ωB97M-V/SMD//B3LYP-D4 with no outer waters gives the aqueous species Pd(C2H3N3)2(H2O)2²⁺ (square planar, singlet, ligand bound by 2 ring N, protonated at ring N ×2; ligand, in any protonation state: 1,2,4-triazole) a Pd IAO atomic charge of 0.98 e, a mean intrinsic atomic orbital charge per 1,2,4-triazole ligand of 0.34 e, a ⟨q_IAO⟩ of the H₂O ligands of 0.17 e and an IAO partial charge of the most positively charged hydrogen atom of 0.450 e.